Computed values

Ca2 O6 Pd1 Ru1 [C2/m]; HSE06; calculated bandgap energy: 0.0 eV
Ho1 I1 O6 Sr1 [P-31c]; HSE06 (remark: 4f levels left out); calculated bandgap energy: 4.5 eV
Ni3ZnSi2 [P1]; HSE06; calculated bandgap energy: 0.0 eV
La3 P2 Sb1 [Immm]; HSE06; calculated bandgap energy: 0.0 eV
Ag1 Cu2 F8 Na1 [I-4]; HSE06; calculated bandgap energy: 1.2 eV
Y2S2BrCl [Pmm2]; HSE06; calculated bandgap energy: 3.9 eV
Co3 La2 O9 Sr1 [P-1]; HSE06; calculated bandgap energy: 0.0 eV
La3HfSe6 [Pnnm]; HSE06; calculated bandgap energy: 0.0 eV